When the recoil ejection of InF from the surface of amorphous InGaZnO4 with 2 F substituted for each O at 7.7 per nm², from the bare surface (kick along the outward normal to the group InF as a whole with ligands that it shared with its neighbours, which has 2 In-O, 3 In-F and 1 F-Zn bonds to the surface and whose In lies 1.78 Å below the highest atom, 1.16 nm² cell at 0 K) is calculated with r²SCAN (remark: a learned potential made the glass), the pre-kick mean In-O bond length to the surface is 2.14 Å, the pre-kick mean In-F bond length to the surface is 2.20 Å, the initial length of the F–Zn bond to the surface is 2.05 Å, the r(In–F) within the group, before the kick is 2.06 Å, the group Bader charge q_Bader before recoil is 1.36 e and the net atomic charge from Bader analysis of the In atom about to be kicked is 2.09 e.

When the band of the O-H stretch of OH bonded to Si (one mode per cell) at the reacting site after the step O-H* + SiMe3(NMe2) → O-SiMe3* + HNMe2 on α-cristobalite SiO2(101) with 4.9 single silanols per nm² (1.6 nm² cell) is calculated with GGA-PBEsol (remark: not checked against measurements; the product may have lower forms; rough, from few k-points), the total in-plane IR intensity per cell (both components added) is 89 km/mol.

We ran GGA-PBEsol on RuSi (ruthenium monosilicide) (#221) ((110)[001] shear at a constant hydrostatic pressure of 8 GPa, other stress components relaxed, stress and strain relative to the hydrostatic state) and found that its shear stress (true) at 1.4% applied shear strain is 1.28 GPa, its shear stress (true) at 3.5% applied shear strain is 3.46 GPa, its shear stress (true) at 7% applied shear strain is 7.48 GPa and its shear stress (true) at 10.5% applied shear strain is 11.3 GPa.

We ran ωB97M-V//ωB97X-D3(BJ) on the protonolysis reaction RhH2Cl(g) + H2(g) → RhH3(g) + HCl(g) (remark: this method missed its lab check on transition metals' reaction enthalpies) and found that its ΔH_r(T = 298 K) is 24.8 kJ mol⁻¹, its Gibbs free energy change for the reaction at 100 °C and 1 bar is 21.2 kJ mol⁻¹, its Gibbs free energy change for the reaction at 200 °C and 1 bar is 20.5 kJ mol⁻¹, its Gibbs free energy change for the reaction at 300 °C and 1 bar is 20.0 kJ mol⁻¹ and its Gibbs free energy change for the reaction at 400 °C and 1 bar is 19.7 kJ mol⁻¹.

When V_Ge at the 90° Shockley partial dislocation line in Ge (germanium) (#227) (Burgers vector 1/6⟨112⟩, line along ⟨110⟩, glide plane (111), core structure: glide set, with the single-period reconstruction, one defect per 16.1 Å of line) is calculated with HSE06 on r2SCAN geometries (remark: the same calculation in r2SCAN missed its lab check in Si; an electronic state is unsure; may include the metastable core's own relaxation), the defect–dislocation binding energy at E_F = E_V + 0.04 eV, positive for attraction is 2.22 eV and the defect–dislocation binding energy at E_F = E_V + 0.61 eV, positive for attraction is 1.77 eV.

When an O atom (bonded to 1 Ga and 2 Zn at 1.83 to 1.94 Å) in a-GaZnO (Ga:Zn = 5:1) (pristine structure from quench run 5) is calculated with r2SCAN with semicore states (remark: such values missed their lab check; a learned potential made the glass), the ¹⁷O quadrupole coupling constant (C_Q) is 4.60 MHz.

When zincblende ZnO with 8.33% La and 4.17% charge-compensating vacancies on the cation sublattice (no applied stress, one SQS realization with cell contents Zn42La4O48) is calculated with r2SCAN+rVV10, the effective coordination number of zinc is 4.0, the mean bond distance of Zn to its bonded neighbours is 1.968 Å, the effective coordination number of lanthanum is 4.8, the mean bond distance of La to its bonded neighbours is 2.371 Å, the effective coordination number of oxygen is 3.6 and the mean bond distance of O to its bonded neighbours is 1.975 Å.

When a substitutional Ca impurity at the Zr site paired with a substitutional Cl impurity at the O site in monoclinic zirconium oxide (#14) (charge 0, spin 1/2, on the O site with 3 Zr at a mean 2.09 Å, about C1 symmetry, nucleus: O with 2 Zr at 2.13 to 2.22 Å, 1 Ca at 2.31 Å, 1 Cl at 2.43 Å and 1 O at 2.44 Å, with the most spin) is calculated with HSE (remark: this charge is never the stable one), the N_p↑ − N_p↓ in the atom's PAW sphere is 0.627 electrons.

When an O atom (bonded to 1 Ga and 2 Zn; 2.78 Å from the defect) at an O vacancy holding one H (charge -1; as H on metal; the missing O was bonded to 2 In and 2 Zn; nearest metals In at 1.7 Å, In at 2.1 Å, Zn at 2.3 Å, Zn at 2.3 Å and In at 3.2 Å) in In-Ga-Zn oxide (amorphous, 4:2:3 metal atomic ratio) is calculated with r²SCAN (remark: such values missed their lab check; a learned potential made the glass; metals trap two of the electrons, and in HSE06 such forms are almost never as stable as charge +1), the ¹⁷O quadrupole coupling constant (C_Q) is 5.28 MHz and the η_Q is 0.82.

We ran ωB97X-D3(BJ) on the transition state of the gas-phase ligand exchange NbH3Cp2 + Zn(C2H5)2 → NbH2(C2H5)Cp2 + ZnH(C2H5) (along the singlet reaction coordinate) and found that its absolute value of the imaginary frequency is 308 cm⁻¹, its additional inter-reactant Nb–Zn bond distance is 2.79 Å, its Mayer bond order of the extra niobium–zinc bond connecting the two reactant fragments is 0.32, its additional inter-reactant H–Zn bond distance is 2.01 Å, its Mayer bond order of the extra hydrogen–zinc bond connecting the two reactant fragments is 0.16 and its total Hirshfeld charge of the reactant 1 fragment is 0.16 e.

We ran binary-encounter-Bethe (BEB) theory on G0W0 levels//ωB97X-D3(BJ) on gaseous BHFCl (name: chlorofluoroborane) (remark: this method missed its lab check) and found that its total electron ionization (EI) cross-section maximum is 6.21 Å².

We ran ωB97X-D3(BJ) on the transition state of the gas-phase protolysis SiH2Cl2 + CH3SH → SiH2ClSCH3 + HCl (singlet path) and found that its absolute value of the imaginary frequency is 469 cm⁻¹ and its total Hirshfeld charge of the reactant 1 fragment is -0.33 e.

When a substitutional Fe impurity at the Si site in 4H-carborundum (#186) (polytype 4H, Si h-site, defect charge +2, spin 2S = 2, no carrier-phonon scattering, N_def = 1×10²⁰ cm⁻³, orientational average) is calculated with r2SCAN + T-matrix and Boltzmann transport (remark: this method missed its lab check on dopants that give free carriers; the defect's scattering is probably a little low; leaves out scattering by the defect's spin or reorientation), the lattice thermal conductivity at room temperature with defect scattering from force-constant changes only is 308 W m⁻¹ K⁻¹.

We ran RPBE on Co substituting for Si at the (211) twin boundary in C11b WSi2 (one segregated atom for every 0.85 nm² of boundary) (remark: not checked against measurements) and found that its Rice-Wang change in work of separation per solute atom, solute left in its as-cleaved position (negative if embrittling) is 2.39 eV.

We ran HSE06 on r2SCAN geometries on a Ga atom (bonded to 4 O; 3.43 Å from the defect) at an O vacancy holding one H (charge -1; as H on metal; the missing O was bonded to 3 Ga; nearest metals Ga at 1.4 Å, Ga at 1.7 Å, Ga at 2.1 Å, Ga at 3.1 Å and Ga at 3.5 Å) in amorphous Ga2O3 (a-Ga2O3) (remark: such values missed their lab check; a learned potential made the glass; metals trap two of the electrons) and found that its C_Q (e²qQ/h) of ⁷¹Ga is 10.0 MHz.

We ran r2SCAN ΔSCF on r2SCAN+rVV10 geometries on an F atom (bonded to C, and to Ti of the surface) of intact adsorbed CF3 on bare, unpassivated (100) TiN (adsorption density 0.86 nm⁻²) (remark: its lab check passed, but had no case like this) and found that its F 1s core-level binding energy (CLBE, Fermi-level reference, aligned to one measured peak) is 686.36 eV.